According to r2SCAN+rVV10, I4/mmm TiAl3(001) on I4/mmm Ba2SnO4(001) has a minimum atom–atom distance between film and substrate of 1.83 Å and an interface dipole Δ of 3.44 eV.
At the r2SCAN+rVV10 level, cubic ErMg (100) on a monoclinic La$_{2}$Si$_{2}$O$_{7}$ (011) substrate shows a minimum atom–atom distance between film and substrate of 2.19 Å and an interface dipole Δ of 3.15 eV.
According to r2SCAN+rVV10, trigonal Mg$_{4}$Ta$_{2}$O$_{9}$ (0001) on a cubic BN (111)B substrate has a minimum atom–atom distance between film and substrate of 1.41 Å.
At the r2SCAN+rVV10 level, hexagonal TaS$_{2}$ (0001) on an orthorhombic LaYO$_{3}$ (110) substrate, coincidence cell 2 shows a minimum atom–atom distance between film and substrate of 3.07 Å and an interface dipole Δ of 1.74 eV.
At the r2SCAN+rVV10 level, cubic Ta (100) on a cubic CaF$_{2}$ (111) substrate, coincidence cell 2 shows a minimum atom–atom distance between film and substrate of 2.24 Å and an interface dipole Δ of 2.04 eV.
At the r2SCAN+rVV10 level, cubic Au (110) on a cubic LiZnN (110) substrate shows a minimum atom–atom distance between film and substrate of 2.17 Å and an interface dipole Δ of 1.35 eV.
At the r2SCAN+rVV10 level, tetragonal TiAl (101) on a monoclinic ScNbO$_{4}$ (010) substrate shows a minimum atom–atom distance between film and substrate of 1.91 Å and an interface dipole Δ of 0.524 eV.
According to r2SCAN+rVV10, Pm-3m YbIn(110) on F-43m BP(110) has a minimum atom–atom distance between film and substrate of 2.48 Å and an interface dipole Δ of -1.79 eV.
According to r2SCAN+rVV10, cubic Co (111) on a rhombohedral BaTiF$_{6}$ (11-20) substrate has a minimum atom–atom distance between film and substrate of 2.26 Å and an interface dipole Δ of 0.626 eV.
At the r2SCAN+rVV10 level, hexagonal Ti (0001) on a cubic BAs (111)B substrate shows a minimum atom–atom distance between film and substrate of 2.14 Å and an interface dipole Δ of 0.113 eV.
At the r2SCAN+rVV10 level, cubic CoSi$_{2}$ (111) on a hexagonal InGaO$_{3}$ (0001) substrate shows a minimum atom–atom distance between film and substrate of 1.68 Å and an interface dipole Δ of 0.896 eV.
According to r2SCAN+rVV10, cubic Pt (111) on a rhombohedral MgPSe$_{3}$ (0001) substrate has a minimum atom–atom distance between film and substrate of 2.32 Å and an interface dipole Δ of 0.581 eV.